Computed values

Task: estimate the ωB97X-D3(BJ) result for gaseous NbOF3⁻ (doublet, anion of: trifluorooxoniobium).
Answer: spin population (Hirshfeld) of each fluorine atom 0.04